First-principles data

According to r2SCAN meta-GGA, tetragonal Ag6Al [No. 139] has an a of 2.942 Å, a unit-cell parameter c of 27.41 Å, a density of 9.435 g/cc, an average nearest-neighbor distance ⟨d_NN⟩ of 2.828 Å and a closest atom–atom distance of 2.755 Å.
At the r2SCAN meta-GGA level, tetragonal BeCd2SeTe2 [No. 119] shows an a of 4.273 Å and a unit-cell parameter c of 18.82 Å.
At the r2SCAN meta-GGA level, Bi substituting for Ge (site 3 of 3) in SnGe3SeTe3 [Cm] (1 in 18) shows an a of 14.30 Å, a b-axis length of 4.204 Å, a unit-cell parameter c of 7.879 Å, an average bond length at the dopant site (6 nearest neighbors) of 3.150 Å and a ΔV/V (per-atom volumes) of 1.035 %.
At the DFT (PBEsol) level, triclinic MgSnSb [No. 1] shows an a of 4.710 Å, a b-axis length of 4.725 Å and a unit-cell parameter c of 9.780 Å.
According to r2SCAN+D3(BJ), Zn substituting for Nb (site 1 of 2) in NbSe2 [P63/mmc] (1 in 12) has an a of 3.499 Å, a unit-cell parameter c of 24.81 Å, an average bond length at the dopant site (6 nearest neighbors) of 2.596 Å and a ΔV/V (per-atom volumes) of 0.969 %.
According to r2SCAN meta-GGA, Sr8Sb5S [I-4] has an a of 9.837 Å and a unit-cell parameter c of 10.00 Å.
At the r2SCAN meta-GGA level, the N_{C} defect (site 2 of 3) in rhombohedral Nb2Ti3C5 [No. 166] (site fraction 1/20) shows an a of 3.106 Å, a unit-cell parameter c of 37.94 Å, an average bond length at the dopant site (6 nearest neighbors) of 2.207 Å and a ΔV/V (per-atom volumes) of -0.277 %.
According to r2SCAN meta-GGA, hexagonal cadmium telluride has an a of 4.632 Å, a unit-cell parameter c of 7.597 Å, a density of 5.647 g/cc, an average nearest-neighbor distance ⟨d_NN⟩ of 2.839 Å and a mean interatomic distance between cadmium and its 4 nearest neighbouring atoms of 2.841 Å. When it is measured, a = 4.57, c = 7.47 Å (wurtzite, 298 K) and the density is 5.9 g/cm³ (wurtzite, 300 K).